Q: What does r2SCAN+rVV10 give for a polar o-phase (Pca21) ZrO2 (011) film with 8 layers of metal ions and vacuum on both sides (polar axis ∥ c, double-sided H2O adsorption at 5 per 38 Å² per face) (remark: not checked against measurements; includes the effect of the field from its faces' net charge)?
A: The excess stress per surface in the direction of the 5.27 Å cell edge (positive values tensile) is -1.05 N/m, the half the slab's total excess 2D stress perpendicular to the 5.27 Å lattice vector (tensile positive) is -2.56 N/m and the magnitude of the excess shear force per unit length per face along the 5.27 Å cell edge is 0.02 N/m.